single N-for-O substitution in an amorphous InGaZnO4 model obtained by cooling at 270 K ps⁻¹, Fermi level at the conduction band minimum, against ½N2 and ½O2 by r²SCAN (remark: a learned potential made the glass; not checked against measurements, and a related check on crystals missed) => standard deviation of the site-dependent formation energy for the charge state q = +1 0.45 eV, standard deviation of the site-dependent formation energy for the charge state q = -1 0.34 eV